r2SCAN on r2SCAN+rVV10 geometries gives Si(100)-(2×1):H,NH<sub>2</sub> with one of each on every dimer and all NH<sub>2</sub> along the same edge of the row an electronic dielectric constant (in the middle of a thin slab, along its normal) of 11.4.
r²SCAN gives a Si-on-O substitution in wurtzite beryllium oxide (remark: this charge state isn't settled) a distance from the Si atom to its nearest neighbour, O (charge +6) of 1.60 Å, a displacement of the Si atom from the lattice site (charge +6) of 2.58 Å, a distance from the Si atom to its nearest neighbour, O (charge +4) of 1.69 Å, a displacement of the Si atom from the lattice site (charge +4) of 1.22 Å, a distance from the Si atom to its nearest neighbour, Be (charge 0) of 1.97 Å and a displacement of the Si atom from the lattice site (charge 0) of 0.09 Å.
harmonic transition-state theory on r2SCAN+rVV10//rev-vdW-DF2 gives the NH<sub>3</sub>* + F* → NH<sub>2</sub>* + HF* step on the (110) surface of W (remark: the same calculation in rev-vdW-DF2 missed its lab check on barriers) a log10 of the backward rate constant in s⁻¹ (300 °C, per site at unit coverages) of 9.6.
r2SCAN+rVV10 predicts that single Mn atom on S-deficient freestanding monolayer 1T-PtS<sub>2</sub>, with a closest pair of S atoms removed from the top and bottom surfaces (remark: not checked against measurements; the empty opening is metastable; a trap on the path costs more to leave; leaving the opening costs more) has a barrier to pass through the sheet from where it lands of 1.01 eV.
r2SCAN with HSE06 band edges gives an As-on-Al substitution in zinc-blende aluminum phosphide (F-43m) a highest stable charge of 2 e and a lowest stable charge of 0.00 e.
HSE06 gives Au on Zn's site in wurtzite ZnO (P63mc) (charge +2, spin 1/2, about Cs symmetry, nucleus: Zn with 4 O at 1.94 to 2.01 Å, 2.01 Å from the atom with the most spin, mean of 2 alike) a quadrupole coupling eQVzz/h of ⁶⁷Zn of 16.4 MHz, a field-gradient asymmetry η of 0.17, a net spin on the atom (in its Voronoi cell) of 0.008 electrons, a net s spin on the atom (in its PAW sphere) of -0.004 electrons, a net p spin on the atom (in its PAW sphere) of -0.002 electrons and a net d spin on the atom (in its PAW sphere) of 0.015 electrons.
LDA on r2SCAN geometries gives the coherent (111) twin boundary with cations at the boundary plane in niobium monocarbide (NbC) (Fm-3m) (remark: not checked against measurements) a fault energy of 165 mJ/m².
r2SCAN+rVV10 predicts that S substituting for Si at the coincidence interface of tetragonal MoSi2(110) with two sheets of graphene (1 solute per 0.71 nm², 4:13 surface-cell coincidence, twist 13.9°, graphene strain 2.1% and 1.8%) (remark: not checked against measurements; an idealized interface, with no sites tried inside the graphene; the solute relaxes over 1 Å off that site) has a segregation energy from a substitutional site in bulk MoSi2 (negative if bound) (most stable site) of -2.02 eV.